First-principles data

When TlCuHfTe3 in Cmmm is calculated with r2SCAN+rVV10, the bulk modulus is 38 GPa. We ran HSEsol on tetragonal BiCaK in No. 129 and found that its volume is 39.8 Å³/atom. When cubic stannic oxide in No. 205 is calculated with DD-r2SCANH with spin-orbit coupling, the excess of the least direct gap over the band gap by DD-r2SCANH is 0.10 eV. When FeVF6 in Fm-3m is calculated with r2SCAN+U, the energy of formation is -2.89 eV/atom. When Sm3Pd3Bi4 in I-43d is calculated with r²SCAN, the bulk modulus is 74 GPa. Experimentally, ReCl4 (phase not stated) has a Curie-Weiss temperature of -158 K (Curie-Weiss fit 220-300 K, no temperature-independent term subtracted). When orthorhombic rhenium tetrachloride in No. 18 (transition: Néel) is calculated with r2SCAN+rVV10 fit to orders, the Curie-Weiss temperature by the fit to orders is -312 K. We ran GGA-PBE on NaBaLuCl6 in P-31c and found that its calculated band gap is 5.51 eV. When Na2Fe3O5 in P-3m1 is calculated with r2SCAN+U (remark: the magnetic order is undecided), the net moment is 0.06 μB/atom.